film of In (101) on LiNbO3 (11−20) (lithium niobate type) | r2SCAN+rVV10 with HSE06 band edges | n-type SBH: 0.524 eV
Im-3m Na(110) on Fd-3m ZrMo2(111) | r2SCAN+rVV10 | work of separation per unit area: 1.55 J m-2 | shortest distance across the interface: 3.01 Å | contact potential difference (CPD): -1.78 eV